DFT results

Task: estimate the ωB97M-V/SMD//B3LYP-D4 result for Ge cluster model GeH2(GeH3)-GeH3 undergoing Ge-Ge oxidation by ClO⁻ in water (3 additional explicit water molecules, 1 M etchant, single-step oxidation) (remark: this method missed its lab check).
Answer: Eel(reactant complex) − Eel(separated reactants) -27.3 kJ/mol, electronic energy of the transition state relative to the separated reactants (2 Ge-O bonds form, Ge-Ge breaks and O-Cl breaks) 64.8 kJ/mol and product complex (PC) electronic energy relative to infinitely separated reactants -373.8 kJ/mol

Task: estimate the PBE0-D3(BJ)//ωB97X-D3(BJ) result for the gas-phase dissociative electron attachment e⁻ + GeCl3(NEtMe) → GeCl3⁻ + NEtMe (remark: not checked against measurements).
Answer: thermodynamic threshold (T = 0 K) -0.85 eV